Calculated properties

At the CHGNet 0.3.0 (machine-learned potential) level, TiCo4Si3 (space group I4/mmm) (at 9 GPa) shows an average volume per atom of 10.7 Å³ per atom.
According to r²SCAN, Zn₄CdLi₃Pd₄Ba₄ (space group R3m) has a density of 5.681 g/cm^3, an average distance from each atom to its closest neighbor of 2.744 Å, a cell parameter a of 9.041 Å, a c-axis lattice parameter of 16.97 Å and a mean distance d_avg of the 6 nearest atoms from the Cd site of 2.793 Å.